monoclinic hafnium oxide in P2₁/c, Y atom occupying a Hf lattice site complexed with an Y atom occupying a Hf lattice site, charge -1, spin 1/2, about C1 symmetry, nucleus: Y with 7 O at 2.17 to 2.34 Å, part of the defect, 2.33 Å from the atom with the most spin
functional: PBEsol on HSE06 geometries
remark: a lower, rearranged state exists
net spin on the atom (in its Voronoi cell): -0.005 electrons

4H-SiC in P63mc, F on C's site next to Ti on Si's site, 4H polytype, charge 0, spin 1/2, on the hexagonal site of Si and the quasi-cubic site of C, about Cs symmetry, nucleus: Si with 4 C at 1.88 to 1.90 Å, 5.21 Å from the atom with the most spin, mean of 2 alike
functional: DFT-HSE06
net spin on the atom (in its Voronoi cell): 0.011 electrons
net s spin on the atom (in its PAW sphere): 0.002 electrons
net p spin on the atom (in its PAW sphere): 0.003 electrons
net d spin on the atom (in its PAW sphere): 0.002 electrons